Calculated properties

With optB88-vdW//rev-vdW-DF2, we obtain for adsorbed CO on Al/Cu-terminated η2-CuAl(001), axes b < c < a (1.23 nm² of surface per periodic cell) (remark: not checked against measurements; the surface itself rearranges; a forced packing, past saturation) an E<sub>ads</sub> per adsorbate at 13.0 nm⁻² (average, negative = bound) of -0.54 eV.
With optB88-vdW//rev-vdW-DF2, we obtain for an adsorbed AlF layer on ZrAl<sub>3</sub>(110) (D0₂₃ structure, Al-terminated) (1.47 nm² of surface per periodic cell) (remark: not checked against measurements; lies above a mixture of thinner and denser layers in rev-vdW-DF2) an E<sub>ads</sub> per adsorbate at 2.0 nm⁻² (average, negative = bound) of -1.72 eV, an E<sub>ads</sub> per adsorbate at 4.1 nm⁻² (average, negative = bound) of -1.72 eV, an E<sub>ads</sub> per adsorbate at 6.1 nm⁻² (average, negative = bound) of -1.77 eV and an E<sub>ads</sub> per adsorbate at 8.2 nm⁻² (average, negative = bound) of -1.82 eV.